DFT (r2SCAN) run on NaLaMn₂As₂O [P4/nmm] finished: bulk modulus = 57 GPa
DFT (r2SCAN) run on MgBe3S4 [I-42m] finished: shear modulus = 47 GPa, Young's modulus = 120 GPa
DFT (r2SCAN) run on LiPd₂Ga [I4/mmm] finished: resistivity at 300 K = 5 μΩ cm
hybrid DFT (HSE06) run on lutetium tantalate [I4₁/a] finished: calculated band gap = 6.0 eV
DFT (r2SCAN) run on TaWC2 [P4/mmm] finished: spin polarisation of the current, negative for the minority spin = 0.00 %, lowest plasma frequency of any direction = 8.53 eV, highest plasma frequency of any direction = 8.77 eV, resistivity times mean free path = 6.0 10⁻¹⁶ Ω m², resistivity times mean free path, along the best axis = 5.7 10⁻¹⁶ Ω m², resistivity times mean free path, along the worst axis = 6.2 10⁻¹⁶ Ω m²
a model fitted to full electron-phonon transport (PBEsol, on bands fitted to HSE06's) run on stishovite (SiO2) [P42/mnm], carriers: electrons finished: best power factor with electrons, as a mean over directions, by a model fitted to full matrix elements = 13 μW/(cm K²)
DFT (r2SCAN) run on NaCa₃Gd₄Ti₃Ta₄NbO₂₈ [P2/m] finished: largest atomic moment = 6.81 μB, magnetisation = 0.00 T, lead of parallel spins over the best other order = -1.5 meV per magnetic atom
DFT (r2SCAN) run on Nb₂ZnAl₅ [P4/mmm], spin-orbit: if heavy finished: phonon-limited resistivity at 300 K along the best direction in r2SCAN, with any correction for spin-orbit coupling = 26.88 μΩ cm, ratio of the highest to the lowest resistivity by direction in r2SCAN, with any correction for spin-orbit coupling = 1.56, phonon-limited resistivity at 77 K by Ziman's formula in r2SCAN, with any correction for spin-orbit coupling = 3.02 μΩ cm, rise of the phonon-limited resistivity with temperature at 300 K in r2SCAN, with any correction for spin-orbit coupling = 0.399 % per K, Drude lifetime of the electrons at 300 K in r2SCAN, with any correction for spin-orbit coupling = 24.0 fs, plasma energy in r2SCAN, with any correction for spin-orbit coupling = 2.58 eV
hybrid DFT (HSE06) run on Lu₄HfGe₂O₁₂ [C2/m] finished: calculated band gap = 6.0 eV
HSE06+D3 run on TcP [F4̄3m] finished: volume = 17 Å³ per atom
time-dependent r²SCAN run on BaCr5S8 [C2/m] finished: main peak of electron energy loss by TDDFT = 22.8 eV
DFT (r2SCAN) run on Ba₃PbMn₃O₁₀ [Cmc2₁] finished: calculated least direct gap = 2.21 eV